Computed values

crystal	symmetry	system	method	result
Ni2Cu3 (001) surface	C2/m	t_film = 7.9 Å	r2SCAN	mean nearest-neighbour distance 2.415 Å; slab thickness between the outermost nuclei 6.850 Å; shortest interatomic distance 2.375 Å
WMoSi4	C2/m	(100) surface, 12.2 Å film	PBE	mean nearest-neighbour distance 2.578 Å; slab thickness between the outermost nuclei 10.28 Å; shortest interatomic distance 2.522 Å
Zr2TiS3Se3	R3	atomically thin sheet, 2L	PBE+D3(BJ)	mean nearest-neighbour distance 2.511 Å; thickness between the outermost atoms 8.874 Å; average layer-to-layer distance 5.849 Å
Li2CrF6 (100) surface	P4_2/mnm	t_film = 6.9 Å	PBEsol	mean nearest-neighbour distance 1.793 Å; slab thickness between the outermost nuclei 6.675 Å; shortest interatomic distance 1.706 Å